Simulation summary

We ran transition-state theory on r²SCAN+rVV10 on the reaction GeH4(g) + H* → GeH3* + H2(g) (exchange with a surface group; the molecule's H atom bonds to the surface group's H atom, and the rest of the molecule stays on the surface) at a surface In atom on H-covered InN(0001) (H on three top atoms in four, 1.30 nm² cell) (remark: not checked against measurements) and found that its log10 of the reaction rate per free site in s⁻¹ from the gas at 1 Torr and 400 °C is 1.5, its log10 of the reaction rate per free site in s⁻¹ from the gas at 1 Torr and 550 °C is 1.9, its log10 of the reaction rate per free site in s⁻¹ from the gas at 1 Torr and 700 °C is 2.1, its base-10 logarithm of the rate constant (s⁻¹) at 400 °C, with the adsorbed state as the initial state is 6.4, its base-10 logarithm of the rate constant (s⁻¹) at 550 °C, with the adsorbed state as the initial state is 7.3 and its base-10 logarithm of the rate constant (s⁻¹) at 700 °C, with the adsorbed state as the initial state is 8.0. When the band of the scissor of NH2 bonded to Si (3 modes per cell) at the reacting site after the step N-H* + HfBr4 → N-HfBr3* + HBr on β-Si3N4(0001) with 6.0 NH2 and 6.0 NH per nm² (1.5 nm² cell) is calculated with r²SCAN+rVV10 (remark: such values missed their lab check in r2SCAN+rVV10; the product may have lower forms), the lowest harmonic normal-mode frequency within the band is 1552 cm-1 and the upper end of the band's harmonic frequency range is 1581 cm-1. We ran HSE06 on r²SCAN geometries on Si on As's site at the Al core of the 30° Shockley partial in AlAs (space group F-43m) (Burgers vector 1/6⟨112⟩, line along ⟨110⟩, glide plane (111), core structure: glide set, with its core atoms paired along the line, one defect per 16.1 Å of line) (remark: the same calculation in r2SCAN missed its lab check in Si; includes the potential of a charged line, which depends on the cell) and found that its defect–dislocation interaction energy at EF = Eg/2 above the VBM, attraction counted as positive, charge +1 at the core and -1 in bulk is 0.42 eV and its binding energy to the dislocation in charge state -1 (positive = attractive) is 0.05 eV. We ran HSE06 on interstitial O near the SiO2/GaN interfaces on both polar faces (0.2 Å into the GaN from interface 1, the Ga face, (0001), of GaN against SiO2, bonded to 4 Ga at charge +2, bonded to 3 Ga at charge -2) (remark: one site in one model; includes a wider rearrangement of the stack; the defect moves or rebonds away from this site; its depth differs with its charge; this method missed its lab check) and found that its effective correlation energy U (negative for negative-U behavior), charge state +1 is 0.37 eV. When a Ga atom (bonded to 5 O; to 4 O without the defect; 2.65 Å from the defect) at interstitial H (charge +1; as a hydroxyl; nearest metals Ga at 2.6 Å, In at 2.7 Å, In at 2.7 Å, Ga at 3.0 Å and Zn at 3.4 Å) in InGaZnO4 (amorphous) is calculated with r2SCAN (remark: such values missed their lab check; a learned potential made the glass; includes a lasting rearrangement of the glass), the gallium-71 quadrupolar coupling C_Q is -24.4 MHz and the EFG asymmetry parameter η is 0.50. We ran LC-ωPBE-D3(BJ)/SMD//B3LYP-D4 with no outer waters and a literature proton hydration energy on the aqueous equilibrium [CeF3(H2O)4] ⇌ [CeF3(OH)(H2O)2]⁻ + H2O + H⁺ (remark: the same calculation in ωB97M-V/SMD missed its lab check; the method's mean absolute error on like measurements is 4.1 log units) and found that its −log₁₀ Ka (T = 25 °C) is 14.7. When an SnS-type monolayer of SnGeSeTe (Ge and Se above, Sn and Te below) (in a form with no polar shift, on the polar form's lattice) is calculated with r2SCAN (remark: not checked against measurements; the gap closes away from the polar form, so it's sensitive to the k-mesh), the relative energy (polar phase set to zero) is 591.86 meV per 4-atom cell. When Be and Si co-doped wurtzite GaN (12.5% and 12.5% of cation sites, respectively) (stress-free, one quasi-random Ga36Be6Si6N48 cell, uniform polarization reversal through the layered hexagonal structure) is calculated with r²SCAN+rVV10 (remark: this method missed its lab check; real films switch at far lower fields), the Ec,int from the path's maximum slope, forward direction is 38.4 MV/cm and the Ec (intrinsic, max. path slope, backward) is 38.5 MV/cm.